Computed values

1. interface of GaSb with Cd<sub>0.5</sub>Hg<sub>0.5</sub>Se on a (110) GaSb substrate: HSE06 + spin-orbit coupling hole barrier from the first layer into the second 1.00 eV, theoretical first layer's gap 0.593 eV, theoretical second layer's gap 0.515 eV
2. SnS on GeI2: HSE06 with r²SCAN's spin-orbit shift theoretical lower sheet's gap 2.66 eV, theoretical upper sheet's gap 2.13 eV